Calculated properties

With GFN1-xTB (tight binding), we obtain for InAl3P3Bi [P3m1] (at 4.5 GPa) a volume of 24.2 Å³ per atom.